{"formula": "KLiCdS2", "sg": "I-4m2", "xc": "PBEsol", "orientationally averaged effective hole mass (harmonic average) [m_e]": 0.668, "Voigt–Reuss–Hill shear modulus [GPa]": 10.55, "polycrystalline Young's modulus (Hill) [GPa]": 28.04, "c11 [GPa]": 67.28, "c12 [GPa]": 9.24}
{"formula": "AlHfTi₆", "sg": "P6̄m2", "xc": "optB88-vdW", "V/N [A^3/atom]": 17.5}